Simulation summary

Q: What does transition-state theory on rev-vdW-DF2//r2SCAN+rVV10 give for MoCl5 adsorbed on a full inhibitor layer of phenylphosphonic acid (bound by PhPO3H2 → PC6H6O3* + ½ H2; 2.0 per nm²), less one molecule per cell, on clean W(110) (1.48 nm² cell, gas at 10 Pa) (remark: not checked against measurements; with estimated vibrations)?
A: The log10 of the equilibrium fractional coverage of the molecular (non-dissociated) precursor state at 400 °C, ignoring its reactions is 0.0.

Q: What does transition-state theory on rev-vdW-DF2//r2SCAN+rVV10 give for bis(hexafluoroacetylacetonato)copper adsorbed on a full inhibitor layer of (dimethylamino)trimethylsilane (bound by SiMe3(NMe2) + H* → SiC3H9* + C2H7N; 2.8 per nm²) on amorphous SiO2 surface with an OH density of 4.1 nm⁻² (1.45 nm² cell) (remark: not checked against measurements; crowded by its periodic images; one patch of a glass that a learned potential made; the slab has a lower form; with estimated vibrations)?
A: The activation energy of non-dissociative desorption at 250 °C (Arrhenius) is 0.58 eV, the log10(k_des/s⁻¹) for molecular desorption at 150 °C is 11.5 and the log10(k_des/s⁻¹) for molecular desorption at 250 °C is 12.9.

Task: estimate the transition-state theory on optB88-vdW//r2SCAN+rVV10 result for dimethylbis(methylcyclopentadienyl)hafnium adsorbed on a full inhibitor layer of (dimethylamino)trimethylsilane (bound by SiMe3(NMe2) → SiC5H14N* + ½ H2; 1.9 per nm²) on clean Ru(0001) (1.57 nm² cell, gas at 10 Pa) (remark: not checked against measurements; with estimated vibrations).
Answer: log10 of the equilibrium fractional coverage of the molecular (non-dissociated) precursor state at 250 °C, ignoring its reactions -6.6

Q: What does transition-state theory on r2SCAN+rVV10 give for tris(cyclopentadienyl)lanthanum adsorbed on a full inhibitor layer of aniline (bound by aniline + OH* → C6H6N* + H2O; 4.2 per nm²), less one molecule per cell, on amorphous HfO2 with 6.7 OH per nm² (1.19 nm² cell) (remark: not checked against measurements; one patch of a glass that a learned potential made; with estimated vibrations)?
A: The activation energy of non-dissociative desorption at 250 °C (Arrhenius) is 1.11 eV, the log10(A_des / s⁻¹) for molecular desorption at 250 °C is 19.7, the log10(k_des/s⁻¹) for molecular desorption at 150 °C is 6.5, the log10(k_des/s⁻¹) for molecular desorption at 250 °C is 9.0 and the log10(k_des/s⁻¹) for molecular desorption at 350 °C is 10.7.

Task: estimate the r2SCAN+rVV10 result for the reaction MoCl5 → MoCl4* + Cl* at a full inhibitor layer of methanesulfonic acid (bound by MeSO3H → CH3SO3* + ½ H2; 5.6 per nm²) on clean TiN (100) facet (1.78 nm² cell) (remark: not checked against measurements; from a constrained structure, not a true saddle).
Answer: ETS − E(separated reactants) 3.63 eV and change in transition-state energy on inhibition, inhibited minus uninhibited, most favourable site on each surface 9.26 eV

Task: estimate the transition-state theory on optB88-vdW//r2SCAN+rVV10 result for the reaction [C6H3N3]H* + RuO4 → [C6H3N3]ORuO2(OH)* at a full inhibitor layer of benzotriazole (bound by benzotriazole → C6H4N3* + ½ H2; 4.7 per nm²) on clean Cu(111) (1.48 nm² cell, gas at 10 Pa) (remark: not checked against measurements; from a constrained structure, not a true saddle; the adsorbed precursor is ionized, so this holds only at about one per cell; with estimated vibrations).
Answer: log10(r_net / s⁻¹) per site at 150 °C, competing reactions neglected -1.0, log10(r_net / s⁻¹) per site at 250 °C, competing reactions neglected -0.8 and log10(r_net / s⁻¹) per site at 350 °C, competing reactions neglected -0.7